compound & space group & system & theory & remark & result \\
\hline
hydroxylated bixbyite In2O3(111), with 3.4 bridging OH per nm² & - & reaction O-H* + O-InMe(dmp)* → (O)2In(dmp)* + CH4 (later ligand exchange; following O-H* + InMe2(dmp) → O-InMe(dmp)* + CH4; the grafted In is bonded to one O and one OH of the surface; dmp = 3-dimethylaminopropyl), 1.78 nm² cell & ωB97M-V//r²SCAN+rVV10 & r2SCAN+rVV10 missed its lab check on barriers; a lower path may exist; may be largely strain & forward activation energy 1.94 eV; E$_b$,rev from an intermediate state 0.84 eV \\
Ag & No. 225 & in tension along [211], other stresses relaxed & RPBE & - & Cauchy stress at 1% tensile strain 0.62 GPa; Cauchy stress at 2.5% tensile strain 1.52 GPa; Cauchy stress at 5% tensile strain 2.85 GPa; Cauchy stress at 7.5% tensile strain 3.86 GPa \\
In-As bond oxidation in an aqueous medium with H$_2$O$_2$ as the oxidizing agent (InAs represented by an In(OH)$_2$(H$_2$O)-AsH$_2$ cluster) & - & 3 further explicit waters, etchant at 1 mol/L, multistep oxidation & LC-ωPBE-D3(BJ)/SMD//B3LYP-D4 & this method missed its lab check; the change with temperature is unreliable; the metal has fewer neighbors than in many solids, so may react far more easily than its film; the metal may hold too few waters; ωB97M-V's barriers on metals are below measured ones & per-bond log10 TST rate (rate in s⁻¹) for 1 M etchant at T = 80 °C -7.1 \\
non-crystalline In-Ga oxide of metal composition In:Ga = 1:2 & - & Ga atom (neighbours O at 1.95, 1.97, 1.98 and 2.12 Å; H at 1.59 Å; nearest metal Ga at 3.02 Å; 1.59 Å from the defect) at an O vacancy holding two H (charge 0; as two H on metals; the missing O was bonded to 3 Ga; nearest metals Ga at 1.9 Å, Ga at 2.3 Å, Ga at 2.4 Å, Ga at 2.9 Å and Ga at 3.0 Å) & r²SCAN ΔSCF & not checked against measurements; a learned potential made the glass & Ga 2p chemical shift in binding energy, referenced to the average of all Ga sites in the defect-free film -0.13 eV \\
amorphous In-Zn oxide (In:Zn = 1:2) & - & Zn atom (bonded to 4 O; 3.88 Å from the defect) (the higher in coupling of 2 such) at an O vacancy (charge 0; the missing O was bonded to 4 Zn; nearest metals Zn at 1.6 Å, Zn at 1.7 Å, Zn at 1.8 Å, Zn at 2.4 Å and Zn at 3.4 Å) & LAK on r²SCAN geometries & such values missed their lab check; a learned potential made the glass & ⁶⁷Zn quadrupolar coupling constant C_Q 18.2 MHz \\
YAG (Y3Al5O12) & Ia-3d & Be on Y's site & DD-RSH-CAM & this method missed its lab check on levels & zero-phonon line (ZPL) for electron capture at q = 0 5.33 eV; Franck–Condon shift for electron capture at charge 0 1.62 eV; average phonon energy for electron capture in charge state 0 67 meV; lower-bound Huang-Rhys factor for capture of an electron by the defect with charge 0 24.1; classical ΔE$_b$ for nonradiative electron capture at charge 0 2.13 eV; vertical emission energy for radiative electron capture by the 0 state 3.71 eV \\
cristobalite-like GeSe$_2$ & No. 122 & Mn replacing Ge (Mn$_{\mathrm{Ge}}$) & HSE & a further charge may be stable; this method missed its lab check & maximum stable charge state 0.00 e; lowest charge state that is stable -2 e \\
non-crystalline In-Zn oxide of metal composition In:Zn = 1:3 & - & O atom (of a hydroxyl; neighbours Zn at 2.09 Å (which has 4 O), In at 2.19 Å (6 O), In at 2.34 Å (6 O); H at 0.986 Å; 0.99 Å from the defect) at interstitial H (charge +1; as a hydroxyl; nearest metals Zn at 2.4 Å, Zn at 2.4 Å, Zn at 2.6 Å, In at 2.6 Å and In at 2.9 Å) & LAK ΔSCF on r²SCAN geometries & a learned potential made the glass; without the cell's charged background, about 0.2 eV higher per unit of positive charge & O 1s chemical shift in binding energy, referenced to the average of all O sites in the defect-free film 2.02 eV \\
beta-Ga$_2$O$_3$ & No. 12 & K replacing Ga (K$_{\mathrm{Ga}}$), charge +2, spin 2, on the Ga site with 4 O at a mean 1.84 Å, about C1 symmetry, nucleus: O with 2 Ga at 1.85 to 1.87 Å and 1 K at 2.29 Å, 3.77 Å from the atom with the most spin & DD-PBE0 on HSE06 geometries & a lower, rearranged state exists; the ground state is unsure & ¹⁷O isotropic hyperfine coupling constant -16.9 MHz; anisotropic ¹⁷O hyperfine coupling constant b (A∥ = a + 2b) -25.6 MHz; Voronoi atomic spin population ρ 0.641 electrons \\
reaction NiCp(NO)* → Ni(cyclo[CCHCHCHCH])(NO)* + H* on Al/Ni-terminated NiAl(110) precovered with 3.0 (Cp) per nm² & - & 1.64 nm² cell & r²SCAN+rVV10//rev-vdW-DF2 & the same calculation in rev-vdW-DF2 missed its lab check on clean surfaces' barriers; the clean surface's cell may differ in width & coverage-induced shift of the transition-state energy from its clean-surface value, both relative to the gas phase 0.93 eV \\
InGaZnO$_4$ (R3m) doped with tantalum to 4.9×10²⁰ atoms/cm³ (4% of the indium sites) & - & crystal with Ga and Zn in separate layers, periodic array of neutral dopants, at the undoped r2SCAN lattice, no spin-orbit coupling & TASK on r²SCAN geometries & not checked against measurements & electron Fermi energy (E$_F$ − E$_c$) with the donors replaced by host atoms and their electrons compensated by jellium 1.061 eV \\
Al$_3$Ni$_2$ & No. 164 & vacancy-assisted Mg migration, starting from Mg on Ni's site and a vacancy of Ni, whose lowest pair has Mg moved to Al's site, rich limits set by the pure elements or spontaneous vacancies, ignoring other compounds & optB86b-vdW on r²SCAN geometries & the same calculation in r2SCAN missed its lab check; an upper bound; diffusion in real samples may be far faster & activation energy for diffusion including vacancy formation in the nickel-rich limit 3.75 eV; activation energy for diffusion including vacancy formation in the aluminum-rich limit 2.21 eV \\
an extra Sn atom in amorphous Zr2Al2O7 & - & charge 0, mean over cells' lowest sites & PBEsol on r²SCAN geometries & not checked against measurements; a learned potential made the glass; charge or spin leaves the guest in some cells & solution energy referenced to bulk Sn 2.63 eV; solution energy relative to a free Sn atom -0.94 eV \\
zircon-type HfSiO$_4$ & - & Mn replacing Hf (Mn$_{\mathrm{Hf}}$), charge 0, spin 3/2, about C2v symmetry, nucleus: O with 1 Si at 1.65 Å, 1 Mn at 1.92 Å and 1 Hf at 2.37 Å, 1.92 Å from the atom with the most spin, mean of 2 alike & PBEsol on HSE06 geometries & - & ¹⁷O isotropic hyperfine coupling constant 1.66 MHz; anisotropic ¹⁷O hyperfine coupling constant b (A∥ = a + 2b) 2.57 MHz; quadrupolar coupling constant χ of oxygen-17 -4.75 MHz; Voronoi atomic spin population ρ 0.037 electrons \\
Rh(CH$_2$CHCH$_2$)(CO)$_2$* fragmentation step giving Rh(CH$_2$CHCH$_2$)(CO)* + CO* on an Rh(100) slab & - & - & optB88-vdW//rev-vdW-DF2 & this method puts whole depositions too far uphill & reaction energy relative to isolated adsorbed species, without coadsorbate interactions -0.27 eV \\
initially bare Ge(100), with buckled dimers (p(2×2)), then modified (added F: 12.5 per nm²) & - & recoil ejection of GeF from the surface, kick along the outward normal to the group GeF as a whole, which has 2 Ge-Ge and 2 Ge-F bonds to the surface and whose Ge lies 1.73 Å below the highest atom, 1.28 nm² cell at 0 K & r²SCAN & - & average Ge-Ge bond length to the surface before the kick 2.41 angstrom; mean Ge–F anchoring bond length, pre-kick 2.00 angstrom; d(Ge-F) within the group, prior to the kick 1.73 angstrom; Σq_Bader of the group before the kick 0.68 e; mean partial charge from Bader analysis on the fluorine attached to it before momentum transfer -0.77 e \\